Simulation summary

Within B3LYP-D4/C-PCM, the fifth transition state in the aqueous cleavage of the Si-N bond of Si(NH2)2F-NHSiH3 (a cluster model of silicon nitride) by water (helped by H2PO4⁻) (3 further explicit waters, etchant at 1 mol/L, associative path; at this point: Si-O forms) is found to have a r(Si–N_leaving) of 1.732 Å, an abs(ν_imag) of 50 1/cm, a length of the forming Si–O bond of 2.598 Å and a bond angle between the attacking and departing groups of 176 °.